{"formula": "CoMoN2", "sg": "P63/mmc", "xc": "AM05", "density of states within about 0.2 eV of the Fermi level [states/eV per atom]": 0.746, "spin polarisation near the Fermi level [%]": -70.48, "largest spin moment on one atom [μB]": 2.319}
{"formula": "Ag2InSnSb2", "sg": "R3m", "xc": "PET-OMat-S (machine-learned potential)", "remark": "without LO-TO splitting", "highest zone-center phonon [cm-1]": 117}
{"formula": "AsMoO6Sr", "sg": "P312", "xc": "PET-OMat-S (machine-learned potential)", "lowest optical phonon at the zone centre (negative if imaginary) [cm⁻¹]": 120.4}
{"formula": "CuAlF5", "sg": "Immm", "xc": "r²SCAN", "lowest optical phonon at the zone centre (negative if imaginary) [cm⁻¹]": -51.78}
{"formula": "BiNY2", "sg": "P4/nmm", "xc": "r2SCAN+SOC", "density of states within about 0.2 eV of the Fermi level [states/eV per atom]": 0.069}
{"formula": "Au2P2Zr", "sg": "P-3m1", "xc": "HSE12s+SOC", "density of states within about 0.2 eV of the Fermi level [states/eV per atom]": 0.075}
{"formula": "Br3ClH3I2Y3", "sg": "Cm", "case": "on the lattice of Ac3H3I2ClBr3", "xc": "HISS+SOC", "computed band gap [eV]": 4.6}
{"formula": "ScGe", "sg": "Cmcm", "xc": "PBEsol", "volume [Å³/atom]": 19}
{"formula": "C6Ge3Si", "sg": "Cm", "xc": "vdW-DF3-opt2", "electron effective mass [m_e]": 0.48}
{"formula": "N3NbTaV", "sg": "Amm2", "xc": "HSEsol", "computed band gap [eV]": 0.0}
{"formula": "Ge2Si3Sn3", "sg": "Cm", "xc": "r²SCAN", "formation energy [eV/atom]": 0.1}
{"formula": "AsClSe", "sg": "C2/m", "case": "at 1 GPa", "xc": "DD-PBE0", "computed band gap [eV]": 1.5}
{"formula": "CHfZr3", "sg": "Pm-3m", "xc": "AM05", "density of states within about 0.2 eV of the Fermi level [states/eV per atom]": 1.181}
{"formula": "AgTi4", "sg": "I4/mmm", "xc": "EAM (force field)", "bulk modulus [GPa]": 98}
{"formula": "Ag3Cd2BiO6", "sg": "C2/m", "xc": "HSE12", "volume [Å³/atom]": 16}
{"formula": "Cd3Zn3S2Se4", "sg": "P3m1", "xc": "PET-OMat-S (machine-learned potential)", "bulk modulus [GPa]": 51}
{"formula": "LuN2OTa", "sg": "Ima2", "xc": "PBEsol", "bulk modulus [GPa]": 229}
{"formula": "Al3InP4", "sg": "Pmm2", "case": "on the lattice of InAl3As4", "xc": "HISS", "remark": "without LO-TO splitting", "highest zone-center phonon [cm-1]": 403}
{"formula": "Ti2MoNi", "sg": "Cmmm", "xc": "HISS", "computed band gap [eV]": 0.0}
{"formula": "MgO8Zn7", "sg": "P3m1", "case": "+3% biaxial strain in the (0001) plane", "xc": "HSE06", "computed smallest direct gap [eV]": 2.812}
{"formula": "FeNiPt", "sg": "I4mm", "case": "+1.6% biaxial strain in the (110) plane", "xc": "MS1", "density of states within about 0.2 eV of the Fermi level [states/eV per atom]": 0.610, "mean Fermi velocity [10⁵ m/s]": 5.179, "spin polarisation near the Fermi level [%]": -41.04, "largest spin moment on one atom [μB]": 3.066, "energy relative to the unstrained cell [meV/atom]": 4.584, "mean in-plane stress, positive in tension [GPa]": 3.523}
{"formula": "Ga2In4N3As3", "sg": "Pmm2", "xc": "r²SCAN", "density [g/cm³]": 6.108, "mean distance to the nearest neighbour [Å]": 2.262, "lattice constant c [Å]": 16.01, "mean distance from the In site to its first shell of neighbours [Å]": 2.219}
{"formula": "S5SeV2Zr", "sg": "Cm", "xc": "optB86b-vdW", "density of states within about 0.2 eV of the Fermi level [states/eV per atom]": 0.461, "spin polarisation near the Fermi level [%]": 58.50, "largest spin moment on one atom [μB]": 0.979}
{"formula": "BiInS3", "sg": "P21/m", "xc": "PET-OMAD-S (machine-learned potential)", "formation energy [eV/atom]": -0.5}
{"formula": "Ca3S4Sr", "sg": "P4/mmm", "case": "+1.5% uniaxial strain along [110]", "xc": "r²SCAN", "lattice constant a [Å]": 4.127, "lattice constant c [Å]": 11.54, "density [g/cm³]": 2.840, "mean distance to the nearest neighbour [Å]": 2.839, "shortest distance from Ca to its first shell of neighbours [Å]": 2.809, "longest distance from Ca to its first shell of neighbours [Å]": 2.943}
{"formula": "IrRhZnSn", "sg": "F-43m", "xc": "PBEsol", "remark": "without LO-TO splitting", "highest zone-center phonon [cm-1]": 194}
{"formula": "Pb2GeSn", "sg": "Pmm2", "case": "at 1.5 GPa", "xc": "r2SCAN+rVV10+SOC", "computed band gap [eV]": 0.0}
{"formula": "AlIrRhTi", "sg": "I-4m2", "xc": "PBEsol", "volume [Å³/atom]": 14}
{"formula": "Al2AuLaZn", "sg": "I-4m2", "xc": "BLYP", "volume [Å³/atom]": 22}
{"formula": "Cd3N2", "sg": "P63/mmc", "xc": "r2SCAN+D3(BJ)", "formation energy [eV/atom]": 0.4, "experiment": "Cd3N2 (Sc2O3 type, Ia-3): formation enthalpy = 38.6 kcal/mol (298 K)"}
{"formula": "rocksalt InSe", "sg": "Fm-3m", "case": "+2.25% biaxial strain in the (001) plane, other dimensions held", "xc": "optB88-vdW", "density of states within about 0.2 eV of the Fermi level [states/eV per atom]": 0.549, "mean Fermi velocity [10⁵ m/s]": 7.540, "energy relative to the unstrained cell [meV/atom]": 8.979, "mean in-plane stress, positive in tension [GPa]": 2.088}
{"formula": "CNbSnV", "sg": "P-3m1", "xc": "r2SCAN+SOC", "computed band gap [eV]": 0.0}